Calculated properties

[r²SCAN] NiSi (space group Pnma), MnP-type structure, axes b < a < c, in tension along [110], other stresses relaxed: length of the most stretched Ni–Si bond at 12.5% tensile strain = 2.741 Å